1. Ga₄Al₂PAs₅ [P1], Hᵢ (q = 0) center, simulation box of 24 atoms: HSE calculated widest band gap in the vicinity of the Fermi level 1.314 eV, calculated occupied-unoccupied gap 0.000 eV
2. tellurantimony (Sb₂Te₃), Li_Sb center, sublattice concentration 1/14: TASK calculated widest band gap in the vicinity of the Fermi level 0.617 eV, calculated occupied-unoccupied gap 0.000 eV [experiment: undoped Sb2Te3 (rhombohedral, R-3m): band gap 0.3 eV]
3. Tl₃SeI [P6₃/mmc], V_Se (q = 0) center, simulation box of 30 atoms: DFT-LDA calculated widest band gap in the vicinity of the Fermi level 0.507 eV
4. Bi₂Si₃O₉ [P6₃/m]: CAM-B3LYP calculated widest band gap in the vicinity of the Fermi level 8.051 eV, calculated occupied-unoccupied gap 8.051 eV
5. CdCN2 [R-3m], Fe substituting for Cd, 1 in 13: HSE06+SOC (remark: doubtful) calculated widest band gap in the vicinity of the Fermi level 3.119 eV
6. NbBr2I2 [Immm]: r2SCAN+rVV10 calculated widest band gap in the vicinity of the Fermi level 1.043 eV, calculated occupied-unoccupied gap 1.043 eV
7. As2S3 [Pnma], Ge substituting for As (5-fold site), 6.25% Ge: LC-ωPBE (remark: doubtful: the cells may differ in a second way, such as a distortion that only some of them made, so their differences needn't come from the stated change) calculated widest band gap in the vicinity of the Fermi level 4.836 eV, calculated occupied-unoccupied gap 4.836 eV [experiment: undoped As2S3 (amorphous): optical gap 2.35 eV]
8. HgZnS₂ [Pm], V_S (q = 0) center (site 2 of 6), simulation box of 24 atoms: GGA-PBEsol calculated widest band gap in the vicinity of the Fermi level 0.502 eV, calculated occupied-unoccupied gap 0.502 eV
9. Al₂TaNbO₈ [C2], Ta_Al (q = 0) center (site 2 of 2), simulation box of 24 atoms: HSEsol calculated widest band gap in the vicinity of the Fermi level 2.867 eV, calculated occupied-unoccupied gap 0.751 eV, net magnetic moment of the simulation cell (spin only) 2 μB, highest spin moment of any atom 0.757 μB
10. titanite-type CaGe2O5 [C2/c], C substituting for Ge (6-fold site), 1 in 8: HISS calculated widest band gap in the vicinity of the Fermi level 5.132 eV, calculated occupied-unoccupied gap 5.132 eV
11. CuAu-ordered CuAlS₂: HSE calculated widest band gap in the vicinity of the Fermi level 2.754 eV, calculated occupied-unoccupied gap 2.754 eV [experiment: CuAlS2 (I-42d): band gap 3.45 eV]
12. Al₂AsSb [Pm], In_Al center (site 1 of 6), sublattice concentration 1/12: r2SCAN0 calculated widest band gap in the vicinity of the Fermi level 2.099 eV, calculated occupied-unoccupied gap 2.099 eV